First-principles data

Ti2W2C3 (R-3m) | r²SCAN+D3(BJ) | energy of formation: -0.37 eV/atom
monoclinic MgSn$_5$Se$_6$ (C2/m, #12) | MACE-MPA-0 (machine-learned potential) | energy of formation: -0.55 eV/atom
monoclinic Cd$_3$SbI$_3$ (Pm, #6) | optB88-vdW | energy of formation: -0.61 eV/atom
tetragonal ZrVCu$_2$Pb$_4$ (P4mm, #99) | PET-OMat-S (machine-learned potential) | energy of formation: 0.21 eV/atom
orthorhombic La$_4$PtSeS$_2$ (Imma, #74), Imma configuration, 46% heteroatomic pairs | r2SCAN | energy of formation: -2.07 eV/atom
orthorhombic MgCd$_3$S$_3$Se (Fmmm, #69) | WC (remark: doubtful: it includes the strain energy of another functional's geometry) | energy of formation: -0.80 eV/atom
trigonal NiGe$_4$ (P3$_1$21, #152) | r2SCAN | energy of formation: 0.11 eV/atom
OsSbP (Pmn21) | PBEsol | energy of formation: -0.27 eV/atom
monoclinic Si$_2$H$_2$Cl$_4$ (P2$_1$/c, #14) | r²SCAN+rVV10 | energy of formation: -0.91 eV/atom
monoclinic Ba$_2$Cu$_2$Cd$_2$S$_5$ (C2/m, #12) | r2SCAN | energy of formation: -1.27 eV/atom
SiGa (I-4m2) | PBEsol | energy of formation: 0.21 eV/atom
orthorhombic HfZr$_2$N (Cmc2$_1$, #36) | LDA (remark: doubtful: it includes the strain energy of another functional's geometry) | energy of formation: -1.23 eV/atom
Y4PSb3 (Cmmm) | MACE-MPA-0 (machine-learned potential) | energy of formation: -1.24 eV/atom
tetragonal TaW$_6$Ti (P4/mmm, #123) | HSE06 | energy of formation: -0.05 eV/atom
orthorhombic MgMn$_3$SeTe$_3$ (Amm2, #38) | r2SCAN (remark: not the ground state) | energy of formation: -0.75 eV/atom
trigonal Hg$_4$S$_2$SeTe (P3m1, #156) | r2SCAN | energy of formation: -0.17 eV/atom
trigonal TiVS$_2$Se$_2$ (P$\bar{3}$m1, #164) | LDA (remark: doubtful) | energy of formation: -1.11 eV/atom
tetragonal Mn$_8$Ga (I4/mmm, #139) | r2SCAN (remark: doubtful: a missing or small moment may come from starting with too little spin, or none) | energy of formation: 0.44 eV/atom
Cs2CoSeSF (Cm) | BEEF-vdW (remark: doubtful: it includes the strain energy of another functional's geometry) | energy of formation: -1.21 eV/atom
orthorhombic Co$_2$Cu$_4$AgTi (Pmm2, #25) | r2SCAN (remark: doubtful: it includes the strain energy of another functional's geometry) | energy of formation: 0.11 eV/atom
orthorhombic Ca$_2$GeO$_4$ (calcium orthogermanate) (Ama2, #40) | r2SCAN | energy of formation: -2.74 eV/atom
rhombohedral AuBiS$_2$ (R$\bar{3}$m, #166) | PET-OMat-S (machine-learned potential) | energy of formation: -0.05 eV/atom
rhombohedral HfTa$_2$SiC$_3$ (R3m, #160) | PBEsol | energy of formation: -0.45 eV/atom
tetragonal CaPbTe$_2$ (P4/mmm, #123) | PBEsol | energy of formation: -1.00 eV/atom